Task: estimate the hybrid DFT (HSE06) result for double perovskite Nd2MgTiO6 (remark: without spin-orbit coupling).
Answer: electron complexity factor (HSE06) 1.1, HSE06 conduction-band effective mass in the light-mass direction 1.12 m_0, effective mass m* of electrons along the axis of largest mass from the HSE06 hybrid functional 5.85 m_0, smallest HSE06-calculated vertical energy difference between the electron band and the next band near the CB edge 0.03 eV, assured n-type complexity factor calculated with the HSE06 hybrid functional 1.1 and assured DOS mass m_d* for electrons from HSE06 1.76 m_0

Q: What does hybrid DFT (HSE06) give for Y3GaO6 (space group Cmc21)?
A: The electron complexity factor (HSE06) is 1, the HSE06 conduction-band effective mass in the light-mass direction is 0.46 m_0, the effective mass m* of electrons along the axis of largest mass from the HSE06 hybrid functional is 0.49 m_0, the smallest HSE06-calculated vertical energy difference between the electron band and the next band near the CB edge is 0.92 eV, the assured n-type complexity factor calculated with the HSE06 hybrid functional is 1 and the assured DOS mass m_d* for electrons from HSE06 is 0.47 m_0.